Computed values

- rhombohedral boron carbide, neutral V_B center (next to 5 B and 1 C), 60-atom cell, C-rich growth conditions: DFT-PBEsol ΔEf 4.58 eV
- Si5GeN8 (Pm, #6), neutral V_N center (site 7 of 8), 42-atom cell, μi = μi(pure element): DFT (LDA) (remark: doubtful: it includes the strain energy of another functional's geometry) ΔEf 6.30 eV